Simulation summary

Compound & Space group & System & Theory & Remark & Result & lab value \\
\hline
BaSiO3 & P2_12_12_1 & - & a photodiode's simulation (drift-diffusion, with HSE06's gap and AMSET on r²SCAN's bands) & for evenly absorbed light, since the calculation absorbs none & photodiode bandwidth 0.13 GHz; saturation current density 71.0 A/cm² & - \\
Cd5OS4 & Cmc2_1 & - & r²SCAN+rVV10 & - & static dielectric constant 9.5 & - \\
Ca2CuCoN2 & Pmmm & - & r²SCAN & without scattering by spins & lattice thermal conductivity along a at 300 K by the Boltzmann equation in r2SCAN 29.29 W/(m K); lattice thermal conductivity along b at 300 K by the Boltzmann equation in r2SCAN 19.79 W/(m K); lattice thermal conductivity along c at 300 K by the Boltzmann equation in r2SCAN 6.22 W/(m K); mean lattice thermal conductivity with one isotope of each element at 300 K by the Boltzmann equation in r2SCAN 18.85 W/(m K); lattice thermal conductivity in its best direction at 300 K by the Boltzmann equation in r2SCAN 29.29 W/(m K) & - \\
MgZnSnO4 & Imma & - & r²SCANh & - & static dielectric constant 9.1 & - \\
CaBi2Ta2O9 & Cmc2_1 & - & HSE06 & - & lattice thermal conductivity along a at 300 K by the Boltzmann equation in HSE06 0.92 W/(m K); lattice thermal conductivity along b at 300 K by the Boltzmann equation in HSE06 2.01 W/(m K); lattice thermal conductivity along c at 300 K by the Boltzmann equation in HSE06 1.89 W/(m K); free path beyond which half of the heat is carried at 300 K by the Boltzmann equation in HSE06 2.4 nm; mean lattice thermal conductivity with one isotope of each element at 300 K by the Boltzmann equation in HSE06 1.61 W/(m K); share of the heat-carrying phonons' scattering that is by four-phonon collisions at 300 K by the Boltzmann equation in HSE06 16.3 % & - \\
MgPdTe & F-43m & temperature: 300 & Boltzmann equation in r²SCAN & - & mean width of the phonons, as a share of their frequency, at 300 K by the Boltzmann equation in r2SCAN 2.17 %; share of the lattice thermal conductivity that is tunnelling between modes at 300 K by the Boltzmann equation in r2SCAN 2.03 % & - \\
HfSnO4 & Cmmm & - & r²SCAN, Reuss's bound at 300 K & - & Reuss bulk modulus at 300 K by r2SCAN 207.8 GPa & - \\
SrPtSn & Pnma & (210) surface & r²SCAN+rVV10 & - & work function 3.26 eV & - \\
BaZnSn3 & I4mm & - & r²SCAN & - & shear modulus 17 GPa; Young's modulus 45 GPa & - \\
Ca3Ni4Si4 & Immm & (114) surface, non-spin-polarized & PBEsol & - & work function 3.85 eV & - \\
spinel ZnFe2O4 & Fd-3m & - & Boltzmann equation in the hybrid HSE06 & - & share of the lattice thermal conductivity that is tunnelling between modes at 300 K by the Boltzmann equation in HSE06 3.19 %; mean width of the phonons, as a share of their frequency, at 300 K by the Boltzmann equation in HSE06 2.41 % & - \\
Cu2CdSiTeS3 & Cm & (110) surface & r²SCAN & - & surface energy 0.45 J/m² & - \\
PbBiO2Br & I4mm & - & r²SCAN+rVV10 & - & volume 20.3 Å³ per atom & - \\
Mg2CdZnO4 & I-42m & - & HISS & - & computed band gap by HISS 3.87 eV; computed excess of the least direct gap over the band gap by HISS 0.00 eV & - \\
CdInPSe & R3m & - & r²SCAN's bands fitted to HSE06's (with spin-orbit coupling) & - & band gap of the bands used, in HSE06 with spin-orbit coupling 1.23 eV & - \\
Mg2SnGeN4 & Pc & temperature: 300 & r²SCAN & - & lattice thermal conductivity in its best direction at 300 K by the Boltzmann equation in r2SCAN 46.73 W/(m K); mean lattice thermal conductivity with one isotope of each element at 300 K by the Boltzmann equation in r2SCAN 48.09 W/(m K); share of the heat-carrying phonons' scattering that is by four-phonon collisions at 300 K by the Boltzmann equation in r2SCAN 2.0 %; free path beyond which half of the heat is carried at 300 K by the Boltzmann equation in r2SCAN 387.6 nm; lattice thermal conductivity along a at 300 K by the Boltzmann equation in r2SCAN 43.14 W/(m K); lattice thermal conductivity along b at 300 K by the Boltzmann equation in r2SCAN 44.36 W/(m K) & - \\
Li4Ba3Sn8 & C2/m & - & r²SCAN & - & computed band gap 0.00 eV & - \\
La2Cu2Al & Immm & (013) surface & r²SCAN & - & surface energy 0.97 J/m² & - \\
Y2TiAl3 & R-3m & - & r²SCAN & - & root-mean-square Fermi velocity 2.68 10⁵ m/s; plasma frequency along a 1.59 eV; plasma frequency along b 1.59 eV; plasma frequency along c 1.47 eV & - \\
MnAl2 & I4/mmm & - & r²SCAN & - & width of the hyperbolic range of photon energy 0.25 eV; chroma C* 10; lightness L* 73.9; redness a* 4; yellowness b* -9; least plasma energy over polarisations 2.00 eV & - \\
Cu3Au7 & P4/mmm & - & r²SCAN & - & computed band gap 0.00 eV & - \\
Ca4CdO5 & I4/m & temperature: 300, mass of: Cd, mass: 65.4 & Boltzmann equation in PET-MAD, on a structure that the potential relaxed and DFT didn't, with Cd's mass set to 65.4 & - & mean lattice thermal conductivity at 300 K by the Boltzmann equation in a learned potential, with one element's mass changed 9.16 W/(m K); lattice thermal conductivity in its best direction at 300 K by the Boltzmann equation in a learned potential, with one element's mass changed 9.60 W/(m K); lattice thermal conductivity in its worst direction at 300 K by the Boltzmann equation in a learned potential, with one element's mass changed 8.94 W/(m K); ratio of the best direction's lattice thermal conductivity to the worst's at 300 K by the Boltzmann equation in a learned potential, with one element's mass changed 1.07; mean lattice thermal conductivity with one isotope of each element at 300 K by the Boltzmann equation in a learned potential, with one element's mass changed 9.26 W/(m K); mean width of the phonons, as a share of their frequency, at 300 K by the Boltzmann equation in a learned potential, with one element's mass changed 2.55 % & - \\
BiMg2O2(AsO4) & Cmcm & (221) surface & r²SCAN & - & surface energy 0.84 J/m² & - \\
Zr3Hg & Pm-3n & - & Ziman's formula (on r²SCAN's electron-phonon coupling, with PBEsol's spin-orbit correction) & - & rise of the phonon-limited resistivity with temperature at 300 K in r2SCAN, with any correction for spin-orbit coupling 0.357 % per K & - \\
Ag3ZnIn & P2_1/m & - & r²SCAN & - & phonon-limited resistivity at 300 K along the best direction in r2SCAN 5.69 μΩ cm; ratio of the highest to the lowest resistivity by direction in r2SCAN 1.86; phonon-limited resistivity at 77 K by Ziman's formula 1.58 μΩ cm; rise of the phonon-limited resistivity with temperature at 300 K in r2SCAN 0.343 % per K; Drude lifetime of the electrons at 300 K in r2SCAN 11.7 fs; plasma energy in r2SCAN 7.51 eV & - \\
PtTe & R-3m & - & rev-vdW-DF2 & - & density 11.57 g/cm³; energy above competing phases -6 meV/atom; states at Fermi level 0.49 per eV per atom & - \\
Cd4ZnSe5 & I-4 & temperature: 300, grain: 50 & r²SCAN+rVV10 & - & lattice thermal conductivity along c at 300 K by the Boltzmann equation in r2SCAN 4.06 W/(m K) & - \\
PdCr2O6 & P4_2/mnm & - & r²SCAN+U & - & formation energy -1.55 eV per atom & - \\
MgAl2O4 & R3m & - & r²SCAN & - & formation energy -3.21 eV per atom & MgAl2O4 (spinel, Fd-3m): formation enthalpy = -549.5 kcal/mol, or -3.404 eV/atom (298.15 K, activity-corrected Al-Mg melt equilibrium) \\
Sc5Bi4Te & I4/m & - & PBEsol & - & formation energy -0.84 eV per atom & - \\
La2MgNiO6 & R-3 & - & r²SCAN+U & - & density 6.65 g/cm³; energy above competing phases -9 meV/atom & - \\
Tc3Fe13 & Amm2 & (101) surface & r²SCAN & - & surface energy 2.74 J/m² & - \\